Compound, Symmetry, Case, Method, Remark, Result
InP, F-43m, "Si on P's site at the perfect screw dislocation, Burgers vector 1/2⟨110⟩, line along ⟨110⟩, core structure: glide set, reconstructed with a double period, one defect per 16.7 Å of line", HSE06 on r2SCAN geometries, not checked against measurements, "thermodynamically stable defect charge state at the core, midgap Fermi level 1 e; lowest-formation-energy charge state in the bulk crystal, EF at midgap -1 e; core-site defect level (+1/-1) above bulk Ev 0.85 eV; ε(0/-1) − E_VBM in the bulk 0.14 eV"
Mo3Al, Pm-3n, "freestanding [100]-oriented nanowire, 0.97 nm in diameter,, periodic Al6Mo18 cell of 24 atoms, current parallel to the wire, at 300 K", RPBE on rescaled r2SCAN geometries, not checked against measurements; functionals differ widely on its moments, ballistic Landauer conductance 5.56 G₀; Sharvin conductance per unit cross section GSh/A 0.577 ×10¹⁵ S/m²; specific ballistic conductance (G/A) divided by its bulk value 1.02; ratio of electrical conductivity to that of the bulk for a common constant relaxation time 0.717; percentage of ballistic conductance carried by majority-spin electrons 60 %
cubic ZnS (F-43m) with Cl/(Cl+S) = 6.25% (1.6×10²¹ cm⁻³), -, "periodic charge-neutral doping, pristine r2SCAN lattice constants, SOC not included", HSE06 on r2SCAN geometries, this method missed its lab check, "optical band gap widening of the undoped host with the same number of electrons in the rigid-band model 1.367 eV; rigid-band electron optical effective mass of the undoped host at equal carrier density 0.489 m0; unscreened plasma frequency ħω_p (rigid-band model of the undoped host, same electron density) 2.12 eV"
gaseous ZnEt(OiPr), -, name: ethyl(isopropoxo)zinc, binary-encounter-Bethe (BEB) theory on Hartree-Fock orbitals with an ωB97M-V threshold, not checked against measurements, total electron impact ionisation cross-section at 10 eV 0.0913 Å²
4H-SiC, -, "chlorine replacing carbon adjacent to boron replacing carbon, 4H polytype, charge +2, on the C site with 4 Si at 1.88 to 1.90 Å and the C site with 4 Si at 1.89 Å, atom: B with 4 Si at 1.85 to 1.94 Å, part of the defect", r²SCAN, -, ground-state q_Bader(B) -2.60 e
MgO, Fm-3m, "Ni on Mg's site, charge +1, spin 1/2, about D4h symmetry, nucleus: O with 5 Mg at 2.09 to 2.11 Å and 1 Ni at 2.13 Å, 2.13 Å from the atom with the most spin, mean of 2 alike", r2SCAN on HSE06 geometries, in a test radical the isotropic part was over 25% off the all-electron value, ¹⁷O hyperfine coupling (Axx + Ayy + Azz)/3 -52.8 MHz; anisotropic ¹⁷O hyperfine coupling constant b (A∥ = a + 2b) -17.3 MHz
β-Ga2O3, C2/m, "Fe on Ga's site, octahedral Ga site, charge +1, 2 unpaired electrons, no free-carrier scattering, 1e20 defects/cm³", HSE06 (partly with r2SCAN force constants) + T-matrix and Boltzmann transport, the same calculation in r2SCAN missed its lab check on dopants that give free carriers; leaves out scattering by the defect's spin or reorientation; the change in the bonds probably reaches beyond the atoms calculated; the longest shear waves are probably too slow, average phonon-defect scattering rate at 1 THz due to the mass difference only 0.0031 ns⁻¹
amorphous HfAl2O5, -, "reaction Al-O + H2 → Al-H + H-O of one molecule with one Al-O bond, at one 1.79 Å bond picked as typical, with the attacked Al bonded to 4 O, and the leaving O to 2 Al and 2 Hf at angles of 107°, 109° and 110° to the bond", r2SCAN+rVV10, not checked against measurements; a learned potential made the glass; other bonds change too; the search is unsure in glasses with a metal, energy of the molecular precursor state relative to the gas-phase molecule plus the empty glass 1.63 eV
TiSi2, Cmcm, tin replacing titanium, PBEsol on r2SCAN geometries, not checked against measurements, heat of solution of tin (references: bulk Sn and bulk Ti) 6.13 eV
OH-terminated amorphous SiO2 (4.1 OH nm⁻²), -, "reaction (O)2ZrCl2* + H2O → (O)2ZrCl(OH)* + HCl (co-reactant's ligand exchange; following O-H* + ZrCl4 → O-ZrCl3* + HCl and then O-H* + O-ZrCl3* → (O)2ZrCl2* + HCl; the grafted Zr is bonded to two O and one OH of the surface), lateral cell size 1.45 nm²", transition-state theory on rev-vdW-DF2//r2SCAN+rVV10, r2SCAN+rVV10 missed its lab check on barriers; one patch of a glass that a learned potential made; the products lie above the transition state, log10 of the barrier-crossing rate in s⁻¹ per vacant site from the gas phase at 200 °C and 1 Torr 3.9; log10 of the barrier-crossing rate in s⁻¹ per vacant site from the gas phase at 300 °C and 1 Torr 3.5; log10 of the barrier-crossing rate in s⁻¹ per vacant site from the gas phase at 400 °C and 1 Torr 3.3; common logarithm of the rate coefficient in s⁻¹ for reaction from the adsorbed state at T = 100 °C 2.1; common logarithm of the rate coefficient in s⁻¹ for reaction from the adsorbed state at T = 200 °C 4.1; common logarithm of the rate coefficient in s⁻¹ for reaction from the adsorbed state at T = 300 °C 5.4
an O vacancy near the interface of amorphous Al2O3 on amorphous SiO2, -, 1.2 Å into the amorphous Al2O3 from interface 2, TASK, one site in one model; the same calculation in HSE06 missed its lab check, 0/-1 trap level above the valence band edge of amorphous Al2O3 4.75 eV; -1/-2 trap level above the valence band edge of amorphous Al2O3 4.97 eV
an O vacancy near the interface of amorphous Al2O3 on monolayer MoS2, -, "1.5 Å into the amorphous Al2O3 from interface 1, at a site bonded to 3 Al, Fermi level at the VBM of monolayer MoS2, against O2 molecules", r2SCAN+rVV10, one site in one model; a charge may be bound only by the small cell; not checked against measurements, formation energy (q = +1) 4.49 eV
bare zinc-blende ZnS(110), -, "surface Zn atom (bonded to 3 S, and to Cl and Hf of the adsorbate; 0.5 Å below the adsorbate-free surface's top heavy atom) beside intact adsorbed HfCl4, 0.82 nm⁻² coverage", PBEsol ΔSCF on r2SCAN+rVV10 geometries, "its lab check passed, but had no case like this; its calibration, in a metal, may not carry over", "Zn 2p3/2 binding energy (referenced to the vacuum level of the adsorbate-free surface, calibrated to one measured line) 1027.41 eV"
a-In–Ga–Zn–O with cation ratio In:Ga:Zn = 3:2:1, -, "In atom (bonded to 5 O; 3.09 Å from the defect) at an O vacancy (charge +2; the missing O was bonded to 1 In, 1 Ga and 1 Zn; nearest metals Ga at 2.2 Å, In at 2.5 Å, Zn at 2.6 Å, In at 3.1 Å and Ga at 3.5 Å)", r²SCAN, "such values missed their lab check, which had only other elements; a learned potential made the glass", ¹¹⁵In NQCC (C_Q) -309 MHz; electric field gradient asymmetry parameter 0.39
structurally distorted (100)-oriented cubic TaN with a bare surface, -, "surface Ta atom (bonded to 5 N, and to S of the adsorbate; 0.7 Å below the adsorbate-free surface's top heavy atom) beside intact adsorbed thiophene, 0.65 nm⁻² coverage", r2SCAN+rVV10, "the thin slab distorts; the surface is metastable, as it has a lower form", shortest Ta–N bond 2.19 Å; largest bonded Ta–N distance 2.25 Å; Ta(surface)-S(adsorbate) bond distance 2.62 Å
a-In–Ga–Zn–O with cation ratio In:Ga:Zn = 1:2:1, -, H on metal at an O vacancy holding one H (charge -1; with two electrons trapped on metals), LAK on r2SCAN geometries, "such values missed their lab check, which had only other elements; a learned potential made the glass; some sites may ionize in a larger cell; some sites aren't minima in HSE06; some sites include a lasting rearrangement of the glass; most sites are probably less stable than at charge +1", "²H nuclear quadrupole coupling constant C_Q (mean absolute value, 28 sites) 0.071 MHz; lower end of the range of ²H C_Q magnitudes at 28 sites 0.030 MHz; max abs(C_Q) for ²H over 28 sites 0.092 MHz; 1σ width of the distribution of ²H quadrupolar coupling (C_Q) magnitudes over 28 sites 0.016 MHz; mean magnitude of the nuclear quadrupole coupling constant C_Q of ²H over the 4 sites bonded to 1 Ga 0.081 MHz; mean magnitude of the nuclear quadrupole coupling constant C_Q of ²H over the 5 sites bonded to 2 Ga 0.081 MHz"
O vacancy holding one H in amorphous Sn-Zn oxide (Sn:Zn = 1:1), -, "H attached to Sn at a distance of 1.74 Å, q = +1, no O closer to H than the one at 2.65 Å", r²SCAN, a learned potential made the glass; this method's wavenumbers just missed their lab check, ω_max of H (harmonic) 1753 cm⁻¹; Bader net charge on hydrogen -0.37 e
the reaction AlH(CH3)2* → Al(CH3)2* + H* on Al-terminated RuAl(100) precovered with 16.7 O per nm², -, 1.07 nm² cell, RPBE//rev-vdW-DF2, "the layer has a lower arrangement that the search missed; the surface itself rearranges; the layer rearranges into a lower form than its reference; only an estimate, as no saddle converged", transition-state energy relative to the gas-phase reactant -1.19 eV
"F-transfer step from adsorbed IrF2 to the Ir(100) surface, IrF2* → IrF* + F*", -, -, optB88-vdW//rev-vdW-DF2, this method puts whole depositions too far uphill, "surface reaction energy ΔE, each adsorbate in its own cell -0.67 eV"
a-In–Ga–Zn–O with cation ratio In:Ga:Zn = 2:3:1, -, "O atom (bonded to 1 In, 2 Ga and 1 Zn; 3.35 Å from the defect) at interstitial H (charge -1; as H on metal; nearest metals In at 1.9 Å, In at 2.0 Å, Ga at 3.0 Å, Ga at 3.2 Å and In at 3.4 Å)", LAK on r2SCAN geometries, such values missed their lab check; a learned potential made the glass; the structure isn't a minimum in HSE06; usually not the lowest form at this charge, ¹⁷O QCC (C_Q) 4.75 MHz
gaseous Mo(SiCl2I)I3, -, -, ωB97M-V//ωB97X-D3(BJ), -, ground-state spin multiplicity 3
reaction Al(C2H5)2(Cp)* → Al(C2H5)2* + (Cp)* on Al/Cu-terminated θ-CuAl2(101), -, -, harmonic transition-state theory on rev-vdW-DF2, this method missed its lab check on barriers, "log10 kf(200 °C) in s⁻¹ 8.9; log10 kf(300 °C) in s⁻¹ 9.6; log10 kf(400 °C) in s⁻¹ 10.0; log10 of the reverse rate coefficient in s⁻¹ per surface site at 300 °C, for unit coverages of the reacting species 8.1; reactive sticking coefficient at 300 °C (log10) 0.0"
hexagonal La2O3, P-3m1, "fluorine replacing oxygen adjacent to aluminum replacing lanthanum, charge +1, on the O site with 6 La at 2.73 Å, atom: Al with 4 O at 1.80 to 1.81 Å, part of the defect", HSE06 ΔSCF on r2SCAN geometries, "such values missed their lab check, which had only other elements", Al 2p BE shift referenced to the aluminum-on-lanthanum defect with charge 0 0.09 eV
PtSi, Pnma, rearranged defect that began as C on Pt's site, RPBE, "not checked against measurements; a lower pair with a displaced host atom isn't counted; the crystal distorts easily, so it may depend on the cell; a host atom left its site as it relaxed", "formation energy above that of the most favorable C site, at the Pt-rich extreme where the formation energy of a native defect falls to zero 0.00 eV; formation energy above that of the most favorable C site, at the Si-rich extreme where the formation energy of a native defect falls to zero 0.00 eV; ΔEf relative to the most stable C site (midpoint chemical potentials) 0.00 eV"
aqueous-phase ligand exchange between [Pt(NH3)(OH)4(H2O)] and NH3 yielding [Pt(NH3)2(OH)4] + H2O, -, -, r2SCAN-D4/SMD//B3LYP-D4 with 12 explicit outer waters, "not checked against measurements, and ωB97M-V/SMD's mean absolute error on binding constants is 2.5 log units", log10 equilibrium constant (25 °C) 8.9
ordered AlSb0.5As0.5, P-4m2, "chromium replacing aluminum, chemically ordered alloy", r2SCAN+rVV10, -, "nearest-neighbor Cr-As distance (charge state +1) 2.45 Å; distance of the Cr atom from the lattice site, charge +1 0.18 Å; nearest-neighbor Cr-As distance (charge state 0) 2.47 Å; distance of the Cr atom from the lattice site, charge 0 0.27 Å; nearest-neighbor Cr-As distance (charge state -1) 2.52 Å; distance of the Cr atom from the lattice site, charge -1 0.16 Å"
bare TiN(100), -, "N atom (bonded to 2 C and Hf, and to Ti of the surface; one of 3 alike) of intact adsorbed Hf(NEtMe)4, coverage 0.56 per nm²", RPBE ΔSCF on r2SCAN+rVV10 geometries, "its lab check passed, but had no case like this; the hole is probably overscreened in this small cell", "N 1s binding energy (referenced to the Fermi level, calibrated to one measured line) 399.10 eV; N 1s CLS relative to the substrate component 1.88 eV"
α-Al2O3, -, "gallium replacing aluminum adjacent to carbon replacing aluminum, charge 0, spin 1/2, about C1 symmetry, nucleus: Al with 6 O at 1.75 to 2.17 Å, 3.15 Å from the atom with the most spin, mean of 2 alike", HSE06, this charge is never the stable one; the isotropic part lacks core polarization, principal ²⁷Al hyperfine coupling of smallest magnitude 12.7 MHz; principal ²⁷Al hyperfine coupling of second-largest magnitude 12.9 MHz; principal ²⁷Al hyperfine coupling of largest magnitude 17.0 MHz
gaseous Co(EtCp)(OH), -, name: (ethylcyclopentadienyl)(hydroxo)cobalt, ωB97M-V//ωB97X-D3(BJ), not checked against measurements; a ground state's spin is unsure, IP_ad 7.72 eV
SiO2 on 4H-SiC(11-20), -, O atom (bonded to 3 Si at 1.81 to 1.84 Å; 0.4 Å from the defect's centre; 2.6 Å into the 4H-SiC from the interface) at a C vacancy (charge 0; 2.2 Å into the 4H-SiC from the interface) in a stack, r2SCAN ΔSCF on HSE06 geometries, atoms' shifts narrowly missed their lab check; one small model of the interface; atoms move off their sites; includes this model's interface dipole, O 1s core-level shift with respect to the mean binding energy in the interior of a-SiO2 without the defect 0.77 eV
HfO2, Pca21, "nitrogen replacing oxygen adjacent to aluminum replacing hafnium, charge +3, spin 1/2, on the O site with 3 Hf at a mean 2.10 Å, about C1 symmetry, nucleus: O with 1 N at 1.32 Å and 2 Hf at 2.16 to 2.52 Å, 1.32 Å from the atom with the most spin", PBEsol on HSE06 geometries, the electron may be partly the host's own, ¹⁷O hyperfine coupling (Axx + Ayy + Azz)/3 -10.1 MHz; anisotropic ¹⁷O hyperfine coupling constant b (A∥ = a + 2b) -39.8 MHz; ¹⁷O quadrupole coupling constant -10.7 MHz; Voronoi atomic spin population ρ 0.233 electrons
α-quartz GeO2, P3121, "Al on Ge's site next to Si on Ge's site, charge 0, spin 1/2, about C1 symmetry, nucleus: O with 1 Ge at 1.82 Å and 1 Al at 1.87 Å, with the most spin", r2SCAN on HSE06 geometries, "HSE06, which gave the structure, may spread the hole too far", ¹⁷O quadrupole coupling constant -9.54 MHz; Voronoi atomic spin population ρ 0.681 electrons